{"compound": "MgTlInZnF6", "space_group": "F-43m, #216", "method": "DFT (LDA)", "heat of formation [eV per atom]": -2.54}
{"compound": "ordered AlAs0.25P0.75", "space_group": "P3m1, #156", "method": "PET-OMat-S (machine-learned potential)", "bulk modulus B [GPa]": 77}
{"compound": "ordered Hf0.5Ti0.5S2", "space_group": "P-3m1, #164", "system": "ε_biax = +2.4% in the (0001) plane", "method": "r²SCAN+rVV10", "cell volume per atom [A^3/atom]": 21.6}
{"compound": "Cu2CdO4", "space_group": "I4_1/amd, #141", "method": "DFT-r2SCAN", "cell volume per atom [A^3/atom]": 12.2}
{"compound": "CSe", "space_group": "Pnma, #62", "system": "external pressure of 1.5 GPa", "method": "HSE06+D3", "lowest optical phonon frequency at Γ (imaginary shown as negative) [cm^-1]": -29.22}
{"compound": "BaNiAs", "space_group": "P-6m2", "method": "r²SCAN-L", "electronic density of states near the Fermi level (within about 0.2 eV) [states/eV per atom]": 0.995, "mean magnitude of the group velocity on the Fermi surface [10⁵ m/s]": 2.796}
{"compound": "CaZrSb2", "space_group": "Cm, #8", "method": "DFT-HSE06", "electronic density of states near the Fermi level (within about 0.4 eV) [states/eV per atom]": 0.230}
{"compound": "HfCoNiSi3", "space_group": "R3m, #160", "system": "external pressure of 6 GPa", "method": "DFT-r2SCAN", "theoretical E_gap [eV]": 0.00}